Simulation summary

Formula; Case; Functional; Remark; Fermi level above the valence band edge [eV]; Rise of the absorption edge [eV]; Optical effective mass of the electrons [m_e]; Unscreened plasma energy [eV]
ZnO (hexagonal, P63mc) with 2.78% Zr occupancy on the Zn site (1.2×10²¹ cm⁻³); periodically repeated neutral dopants, lattice constants fixed at the undoped r2SCAN values, no SOC; HSE06 on r2SCAN geometries; this method missed its lab check; 3.986; 1.696; 0.523; 2.49